organosilicate glass (SiCOH) with 25% of the bridging O atoms replaced by CH2 (Si32C16O48H32 supercell), reaction Si-C + H2O → Si-OH + H-C of one molecule with one Si-C bond, at the bond with the lowest transition state found by r2SCAN on r2SCAN+rVV10 geometries (remark: barely checked against measurements; the glass is a bond-switching model; probably about 0.2 eV too low, to judge by coupled cluster on molecules) → reaction barrier measured from the molecule's most stable state beside the bond 2.02 eV
reaction Mo(PhEt)2(g) + 16 O2(g) → Mo(s) + 16 CO2(g) + 10 H2(g), PhEt: ethylbenzene by r2SCAN+rVV10//rev-vdW-DF2 (remark: this method missed its lab check, putting depositions too far uphill) → electronic energy change of the reaction, ΔE -60.78 eV, ΔG_rxn (200 °C, each gas at 1 bar) -67.07 eV, ΔG_rxn (300 °C, each gas at 1 bar) -68.09 eV, ΔG_rxn (400 °C, each gas at 1 bar) -69.15 eV
amorphous-phase InGaZnO4, O atom (bonded to 2 Ga and 1 Zn; 3.56 Å from the defect) at an O vacancy holding one H (charge +1; as H on metal; the missing O was bonded to 2 Ga and 1 Zn; nearest metals Zn at 2.2 Å, Ga at 2.2 Å, Ga at 2.4 Å, Zn at 2.8 Å and Ga at 3.2 Å) by LAK on r2SCAN geometries (remark: such values missed their lab check; a learned potential made the glass) → C_Q(¹⁷O) 4.69 MHz
ScSi (010) surface (Cmcm, no. 63), outer planes as cut: Sc/Si/Si/Sc at depths of 0.0/0.6/2.2/2.7 Å, axes: 4.0 × 9.9 × 3.7 Å by rev-vdW-DF2 (remark: not checked against measurements) → work function φ 2.98 eV
HCl/α-cristobalite SiO2(101) with 4.9 Si–H nm⁻², coverage 0.61 per nm², intact by r2SCAN+rVV10 → total Bader charge summed over the adsorbate atoms, net of nuclear charge -0.01 e, adsorption-induced vacuum level shift 0.20 eV
4H-SiC, N interstitial defect paired with an O interstitial defect, 4H polytype, charge +2, spin 1/2, about Cs symmetry, nucleus: Si with 4 C at 1.86 to 1.97 Å, 2.81 Å from the atom with the most spin, mean of 2 alike by DD-PBE0 on HSE06 geometries (remark: the isotropic part lacks core polarization) → isotropic HFCC of ²⁹Si -41.3 MHz, anisotropic HF interaction constant b for ²⁹Si (defined by A∥ = a + 2b) -8.87 MHz
Lu-doped, O-deficient tetragonal HfO2 (P42/nmc) with Lu on 6.25% of cation sites and compensating vacancies on 1.56% of O sites, stress-free, one quasi-random Hf30Lu2O63 cell by r2SCAN+rVV10 (remark: this method missed its lab check) → relative energy (polar Pca2_1 phase = 0) 45.9 meV per formula unit
isolated slab with 6 metal-atom layers built from bulk P42/nmc HfO2 in the (001) orientation, indexed on a 3.6 × 3.6 × 5.2 Å cell, with 2 × (O added as a peroxide) on each face per 25 Å² cell by PBEsol on r2SCAN+rVV10 geometries (remark: not checked against measurements; it may have no barrier to the lower form; only metastable) → specific surface energy (mean of both faces, relative to the crystal and free O2 at 0 K) 1.73 J m-2, energy above the monoclinic bulk (space group P21/c), with O2 referenced to the free molecule at 0 K 591.4 meV per cation, energy change on O2 uptake by the bare film to form peroxide, per oxygen atom added (negative if favored) 0.224 eV, absolute vacuum-level difference between the two surfaces 1.42 eV